{"formula": "LiPF6", "sg": "R-3", "case": "+3% biaxial strain in the (0001) plane", "xc": "PBE", "remark": "without LO-TO splitting", "top zone-centre optical mode [cm^-1]": 769}